DFT results

r2SCAN gives interstitial Al (Al_i) in sinoite (disilicon dinitride oxide) (remark: the spin is unsure; a lower state may be missing) an Al local moment for q = -2 (PAW sphere) of 0.00 μB.